formula & space group & case & theory & remark & result & measured \\
\hline
GaAlAsSb & R3m & - & PBEsol & - & elastic constant C13 30.85 GPa; elastic constant C33 121.0 GPa; elastic constant C44 30.17 GPa & - \\
Sr2TiZrO6 & P4/mmm & - & PBEsol & - & volume 13.0 Å³ per atom & - \\
NbO5Ta & Pm & - & PBEsol & - & lowest optical phonon at the zone centre (negative if imaginary) -164.4 cm⁻¹ & - \\
wurtzite InP & P63mc & - & PBEsol & doubtful & mean electronic relative permittivity 11.53 & InP (cubic, F-43m): electronic permittivity = 9.61 \\
BGaO2S & Ima2 & sheared by +2.4% between the [010] and [001] axes & AM05 & doubtful & hole mass (harmonic mean over directions) 3.137 m_e & - \\
CuPt-ordered InGaSb2 & R3m & - & PBE & - & bulk modulus 40 GPa & - \\
FeRuSi2 & P4/mmm & 6 GPa & PBEsol & - & density of states within about 0.2 eV of the Fermi level 0.284 states/eV per atom; mean Fermi velocity 2.905 10⁵ m/s & - \\
SnSi2O6 & C2 & -2.4% biaxial strain in the (001) plane & PBEsol & - & calculated smallest direct gap 3.514 eV & - \\
Hf2N6Nb3Ti & P3m1 & - & LDA & - & lattice constant a 3.090 Å; lattice constant c 15.11 Å; density 10.20 g/cm³; mean distance to the nearest neighbour 2.171 Å & - \\
Cr2CuK3O8 & P-3m1 & - & r2SCAN & - & calculated smallest direct gap 1.172 eV & - \\
CdMnSe2 & Cm & - & HSE06 & - & largest spin moment on one atom 4.432 μB & - \\
AuGaTe2 & I4/mcm & at the lattice parameters of InGaTe2 & LDA & - & calculated band gap 0.00 eV & - \\